Simulation summary

Calculations on AgTlInAlF6 [F-43m, no. 216] with r²SCAN (remark: doubtful) yield a hole effective mass (harmonic mean over directions) of 1.880 m_0.
With PBEsol+D3, we obtain for BaAgAuSiSe4 [C2, no. 5] a hole effective mass (harmonic mean over directions) of 0.368 m_0.
Calculations on LiAg5In2Al4Se12 [I-4, no. 82] with r²SCAN (remark: doubtful) yield a hole effective mass (harmonic mean over directions) of 0.550 m_0.
Calculations on RbGaBr2Cl [P-1] with r²SCAN (remark: doubtful) yield a hole effective mass (harmonic mean over directions) of 1.934 m_0.
With r²SCAN, we obtain for Al2NP [P3m1, no. 156] (remark: doubtful: the gap is so narrow that the bands may be inverted) a hole effective mass (harmonic mean over directions) of 0.422 m_0.
With OFR2, we obtain for CuAlSiSe4 [I-4] (remark: doubtful) a hole effective mass (harmonic mean over directions) of 0.529 m_0.
With SOGGA, we obtain for Ga2Al3P2Sb3 [R3m, no. 160] a hole effective mass (harmonic mean over directions) of 0.158 m_0.
With r²SCAN, we obtain for InPO4 [I41/amd] a hole effective mass (harmonic mean over directions) of 4.296 m_0, a Hill shear modulus of 68.33 GPa, a VRH Young's modulus of 179.8 GPa, a C11 of 262.6 GPa, a C12 of 43.87 GPa and a C13 of 133.8 GPa.